First-principles data

ordered Hf0.5Zr0.5O2 (Pc, #7), Hf-site Fe (FeHf), polar orthorhombic phase, Hf and Zr in alternate (001) planes, charge +2, spin 2, about C1 symmetry, nucleus: O with 1 Fe at 1.87 Å, 1 Hf at 2.14 Å and 2 Zr at 2.16 to 2.35 Å, 1.87 Å from the atom with the most spin by PBEsol on HSE06 geometries (remark: a lower, rearranged state exists; the ground state is unsure) => isotropic ¹⁷O hyperfine coupling a -0.48 MHz, axial ¹⁷O hyperfine coupling b (A∥ = a + 2b) 1.85 MHz, quadrupole coupling eQVzz/h of ¹⁷O -3.94 MHz, net spin on the atom (in its Voronoi cell) 0.009 electrons
AlN(0001) slab with its topmost Al atoms present as 75% Al–NH2 and 25% Al–NH3, band of the torsion of NH2 bonded to Al (mixed with the wag of NH2 bonded to Al; the higher in wavenumber of 2 such; one mode per cell), 1.0 nm² surface cell by r²SCAN+rVV10 (remark: the slab has an unscreened polarization field) => harmonic wavenumber 614 cm-1
Y-doped, O-deficient tetragonal HfO2 (P42/nmc) with Y on 6.25% of cation sites and compensating vacancies on 1.56% of O sites, zero stress, one Hf30Y2O63 special quasirandom structure (SQS) by r²SCAN+rVV10 => mean Born effective charge of Y 3.97 e, mean Born effective charge of Hf 5.25 e, mean Born effective charge of O -2.63 e
elemental silicon-I, interstitial Ge atom (Ge_i), charge state +2 by DFT (r2SCAN) (remark: such values missed their lab check; one k-point can split like atoms by about 0.3 eV; the frozen core may make Si's shifts 10 to 20% too large) => initial-state Si 2p binding-energy shift from the perfect crystal (mean over 4 atoms 2.5 Å from the defect's centre) 1.16 eV, initial-state Si 2p binding-energy shift from the perfect crystal (mean over 6 atoms 2.8 Å from the defect's centre) 0.96 eV, initial-state Si 2p binding-energy shift from the perfect crystal (mean over 5 atoms 4.5 Å from the defect's centre) 0.54 eV
gaseous BMe2(NH2), name: aminodimethylborane by ωB97X-D3(BJ) => B-C distance (center to ligand) 1.584 Å, B-N distance 1.404 Å, C-B-C angle 121 degrees, C-B-N angle 120 degrees
bare Cu(111), tetrakis(dimethylamido)hafnium adsorbed on a full inhibitor layer of hexanethiol (bound by HexSH → C6H13S* + ½ H2; 6.1 per nm²), less one molecule per cell,, 1.48 nm² cell, gas at 10 Pa by transition-state theory on r²SCAN+rVV10 (remark: not checked against measurements; with estimated vibrations) => log10 of the equilibrium fractional coverage by the intact molecule, ignoring reactions (250 °C) -10.6
monolayer MoS2 with 2.9 H per nm² adsorbed, reaction H(g) → H(surface), 1.40 nm² supercell by RPBE//r²SCAN+rVV10 (remark: not checked against measurements) => mean reaction energy (from zero up to this coverage) -0.65 eV
the gas-phase dissociative electron attachment e⁻ + Co(CO)(NO)(NCMe) → Co(CO)(NCMe) + NO⁻, NCMe: acetonitrile by ωB97M-V//ωB97X-D3(BJ) (remark: not checked against measurements; the double hybrid and the other functionals disagree; spin-contaminated) => thermochemical threshold energy at 0 K 1.37 eV
gas-phase adduct of Co(CO)2(NO) with HCl preceding oxidative addition to form CoHCl(CO)2(NO), multiplicity: singlet by PBE0-D3(BJ)//ωB97X-D3(BJ) (remark: not checked against measurements; spin-contaminated) => enthalpy at 298 K relative to the separated reactants 12.4 kJ/mol
fcc Rh(111) / ≈10 Å melt-quenched a-Ti3SiN4 / fcc Rh(111), lowest-energy sample out of 3 small ones, listed bottom-up, close-packed directions aligned, the two leads aligned by r²SCAN + Landauer transport (remark: this method missed its lab check on sharp joins of pure metals; a learned potential made the glass) => specific resistance 9.96 fΩ m², mean electron reflection probability 95.7 %, Landauer conductance per area 0.09602 ×10¹⁵ S/m²
hydroxylated rutile SnO2(110), with 4.7 terminal OH and 4.7 bridging OH per nm², after replacing 9.3 OH per nm² by F, 1.29 nm² supercell by r²SCAN+rVV10 (remark: from a provisional projection; sensitive to the slab's thickness) => mean F-Sn ICOHP (added F bonded to 1 Sn) -6.16 eV, mean F-Sn bond order ICOBI (added F bonded to 1 Sn) 0.61
dissociation of adsorbed CH3CH(CH2)NC(CH3)N into adsorbed CH3C(N)NCH(CH2)CH2 and H on the Al/Co-terminated CoAl(110) surface by RPBE//rev-vdW-DF2 (remark: not checked against measurements) => reaction energy (each species adsorbed separately) 0.28 eV